Simulation summary

orthorhombic V3C [#62], (100) face, 8.2 Å film / SevenNet-0 (machine-learned potential) / surface energy γ: 3.65 J m-2
tetragonal SnPbSe2 [#129], (100) face, 6.5 Å film / PBEsol / surface energy γ: 0.48 J m-2
orthorhombic Co2Sc7S2 [#44], (010) face, 20.3 Å film / HSE06 (remark: doubtful: it includes the strain energy of another functional's geometry) / surface energy γ: 1.90 J m-2
rhombohedral ZnNi2Co [#166], (11-20) face, 5.0 Å film / r2SCAN / surface energy γ: 2.04 J m-2
K2NaCrF6 [Fm-3m], (110) surface, 5.8 Å film / r2SCAN+rVV10 (remark: doubtful: it includes the strain energy of another functional's geometry) / surface energy γ: 0.59 J m-2
orthorhombic Cd2MgO3 [#36], (100) face, 15.8 Å film / LDA (remark: doubtful: it includes the strain energy of another functional's geometry) / surface energy γ: 1.10 J m-2
rhombohedral GaCu2AgSc4 [#166], (10-10) face, 5.4 Å film / PET-MAD-S 1.6 (machine-learned potential) / surface energy γ: 1.49 J m-2
monoclinic GaCuV2 [#11], (010) face, 6.2 Å film / r2SCAN / surface energy γ: 2.12 J m-2
tetragonal WHfO4 [#129], (100) face, 3.5 Å film / LDA / surface energy γ: 1.37 J m-2
cubic SnCuRhTi [#216], (110) face, 6.6 Å film / PBEsol / surface energy γ: 1.57 J m-2
rhombohedral Mo4Ti [#166], (10-11) face, 11.0 Å film / PBEsol / surface energy γ: 3.56 J m-2
orthorhombic GaSrP [#62], (100) face, 10.8 Å film / r2SCAN / surface energy γ: 0.99 J m-2
VRh [Cmmm], (100) surface, 8.6 Å film / PBEsol / surface energy γ: 3.18 J m-2
rock-salt PbPo, (001) face, 6.6 Å film / HSE06 / surface energy γ: 0.10 J m-2
tetragonal SnCd3Se4 [#121], (100) face, 6.2 Å film / N12 (remark: doubtful: it includes the strain energy of another functional's geometry) / surface energy γ: 0.40 J m-2
Y2RuNi [P4/mmm], (110) surface, 9.5 Å film / HSE06 (remark: doubtful: it includes the strain energy of another functional's geometry) / surface energy γ: 1.56 J m-2
triclinic Cu2Ag7 [#2], (100) face, 4.8 Å film / HISS (remark: doubtful: it includes the strain energy of another functional's geometry) / surface energy γ: 1.05 J m-2
monoclinic AuK5Cl4 [#12], (010) face, 4.4 Å film / HSE06 / surface energy γ: 0.21 J m-2
orthorhombic Al2Ni2Ru3Ti3 [#38], (010) face, 4.1 Å film / WC (remark: doubtful: it includes the strain energy of another functional's geometry) / surface energy γ: 2.44 J m-2
tetragonal TiCs2Br5I [#107], (100) face, 15.3 Å film / vdW-DF3-opt2 (remark: doubtful: it includes the strain energy of another functional's geometry) / surface energy γ: 0.17 J m-2
cubic AuPdYMg [#216], (110) face, 7.2 Å film / r2SCAN+SOC (remark: doubtful: it includes the strain energy of another functional's geometry) / surface energy γ: 1.06 J m-2
rhombohedral CrFrSe2 [#160], (11-20) face, 7.7 Å film / r2SCAN+SOC / surface energy γ: 0.28 J m-2
InGa4Sb5 [I-4], (100) surface, 9.8 Å film / PBEsol / surface energy γ: 0.64 J m-2
monoclinic Sn3Pt2MgSr2 [#8], (010) face, 11.1 Å film / vdW-DF3-opt1 (remark: doubtful: it includes the strain energy of another functional's geometry) / surface energy γ: 1.05 J m-2